InGaAl3P5 (space group Imm2), (010) surface, 7.8 Å film
functional: HSE06
avg. NN distance rNN: 2.357 angstrom
distance between the top and bottom atomic planes of the slab: 6.557 angstrom
minimum nearest-neighbour distance: 2.326 angstrom

BaMgGaSn2(100) surface (space group I-4m2, tetragonal), 9.4 Å film
functional: PBEsol
computed energy gap: 0.0 eV

Rb2CdSnTe4(100) surface (space group I-42m, tetragonal), 13.1 Å film
functional: PBEsol
E_vac − E_VBM: 5.3 eV

Rb2TeO4 (rubidium tellurate) (space group I4/mmm, tetragonal), N at the O position (next to 2 Te), 1 in 20
functional: r²SCAN
computed maximum gap around the Fermi energy: 1.397 eV
computed HOMO-LUMO energy gap ΔEHL: 1.397 eV

ordered Cd0.2Hg0.8S0.4Se0.6(100) surface (space group I-4m2, tetragonal), 8.5 Å film
functional: HSE06
computed energy gap: 1.5 eV

zinc silicate-V, Ag at the Zn position (site 2 of 3), 1 in 8
functional: MACE-MPA-0 (machine-learned potential)
substitution energy: 3.4 eV

BeZn3Se4 (space group R3m)
functional: PET-OMat-S (machine-learned potential)
average volume per atom: 22 A^3/atom

TiNi2Si3(101) surface (space group I4/mmm, tetragonal), 3.7 Å film
functional: PBEsol
electron work function: 4.6 eV

V3GaC (space group Cmcm, orthorhombic)
functional: SevenNet-l3i5 (machine-learned potential)
E_form: -0.4 eV atom⁻¹

Na4TcO5 (space group I4, tetragonal), neutral Na vacancy, 30-atom cell
functional: vdW-DF3-opt1
electronic DOS in a window of about ±0.4 eV centered on the Fermi energy: 0.437 states/eV per atom

IrCo2Ga (space group F-43m)
functional: HSE06
computed energy gap: 0.0 eV

ordered Mo0.5W0.5ReS2Te2 (space group Cm, monoclinic)
functional: r2SCAN+SOC
remark: doubtful: it includes the strain energy of another functional's geometry
E_form: -0.4 eV atom⁻¹